Computed values

Compound, Symmetry, Method, CIELAB lightness, "CIELAB a* (+ red, − green)", b* (CIELAB color), C* value in CIELAB color space
Ta4W3Ir, "Pmmm, No. 47", r²SCAN, 81, 1, 5, 5
NbWMo2B4, "Amm2, No. 38", r²SCAN, 78, 1, 2, 3
La2Ni3Zn2, C2/m, r²SCAN, 78, 0.00, 1, 1
Sc3Pd2Au2, C2/m, r²SCAN, 71, 5, 1, 5